Simulation summary

Ca2AgBiS4 in Fmm2, vanadium-for-calcium substitution; r2SCAN with HSE06 band edges; full width at half maximum of the emission band at 300 K for electron capture at charge +1 0.34 eV
LiPrO2 in P21/c, Li vacancy; r2SCAN with HSE06 band edges (remark: further charges may be stable); full width at half maximum of the emission band at 300 K for electron capture at charge 0 0.61 eV
GaAl7O12 in R-3, oxygen vacancy defect, 18f site, fractional coordinates 0.0, 0.16, 0.25; HSE06 (remark: further charges may be stable); FWHM at 300 K of the luminescence from hole capture by a centre of charge 0 0.82 eV
beta-gallia in C2/m, sodium-for-gallium substitution, lattice site 4i, frac. coords [0.34, 0, 0.19]; DD-RSH-CAM; full width at half maximum of the emission band at 300 K for electron capture at charge -1 0.74 eV